The (101) surface of Zr3Zn (I4/mmm) was studied in PBEsol, where its work function equals 3.92 eV.

the Sn₄P₃ (10-17) surface (R-3m) was studied in r²SCAN, where its work function equals 4.16 eV.